Computed values

| Crystal | Space group | System | Theory | Remark | Result |
|---|---|---|---|---|---|
| AgBS$_{2}$ | No. 15 | -3% biaxial strain in the (001) plane | rVV10 | without LO-TO splitting | maximum zone-center phonon frequency (no LO-TO splitting) 782 cm^-1 |
| Ba4BiTaO8 | Cmmm | - | SevenNet-0+D3(BJ) (machine-learned potential) | - | ΔE$_{f}$ -2.67 eV per atom |